Simulation summary

r2SCAN predicts that SiC (space group P63mc) (4H polytype, in compression along [0001], other stresses relaxed) (remark: past the first instability in r2SCAN) has an interatomic distance of the most elongated Si-C neighbor pair at 24% strain in compression of 1.886 angstrom, an interatomic distance of the most elongated Si-C neighbor pair at 26% strain in compression of 1.907 angstrom, an interatomic distance of the most elongated Si-C neighbor pair at 28% strain in compression of 1.933 angstrom and an interatomic distance of the most elongated Si-C neighbor pair at 30% strain in compression of 1.964 angstrom.